First-principles data

According to r2SCAN on r2SCAN+rVV10 geometries, Al_Zr at the 180° domain wall on (100) in polar orthorhombic ZrO₂ (space group Pca2_1) (tetragonal mode preserved across the wall, polar layers in registry, charge state -1, defect at (0, 0, 0) in the nonpolar parent cell, one defect per 51 Å² of wall) (remark: not checked against measurements; the fixed cell favours places midway through a step; the wall is held partway through a step, so it depends on the defects' spacing; uncorrected for its images' field, which can attract the wall) has a defect–domain-wall binding energy (positive = attractive) of 0.127 eV.
According to PBEsol on r2SCAN+rVV10 geometries, Hf in place of Zn at the 180° domain wall on (21-30) in wurtzite ZnO (an IDB* with a kink every 2½ cells, whose step moves those kinks, charge +2, one defect per 89 Å² of wall) (remark: not checked against measurements; uncorrected for its images' field, which can attract the wall) has a defect–domain-wall binding energy (positive = attractive) of 0.288 eV and a magnitude of ΔE between the domains on either side of the wall of 0.001 eV.
According to LDA on r2SCAN+rVV10 geometries, wurtzite AlN with Cd replacing Al at the 180° domain wall on (11-20) (inversion domain boundary of armchair type, q = -1, areal defect density 1/(107 Å²)) (remark: not checked against measurements; uncorrected for its images' field, which can attract the wall) has a defect–domain-wall binding energy (positive = attractive) of 0.024 eV and a magnitude of ΔE between the domains on either side of the wall of 0.000 eV.